Calculated properties

crystal & system & theory & remark & average length of the stretching bonds [Å] & k$_{∥}$ (Cartesian, interatomic, along the bond) [eV/Å²] & contribution of the assigned motion to the band [%] \\
\hline
α-cristobalite SiO2(101) with 4.9 single silanols per nm² & band of the Si-O stretch of O bonded to Si and Y (the higher in wavenumber of 2 such; one mode per cell) at the reacting site after the step Y-O-H* + HfCl4 → Y-O-HfCl3* + HCl (earlier: YCp3 binds at O-H and loses Cp as CpH, then H2O replaces the grafted group's Cp with OH, releasing CpH (twice)), 1.6 nm² cell & r2SCAN+rVV10 & one OH had gained or lost an atom beforehand, which the equation doesn't show; the product may have lower forms & 1.584 & 32.2 & 79 \\